Simulation summary

[r²SCAN] orthorhombic ordered Ta1.5Nb0.5Mn [Fmm2, orthorhombic]: average nearest-neighbor distance around Ta (CN = 15) = 3.010 Å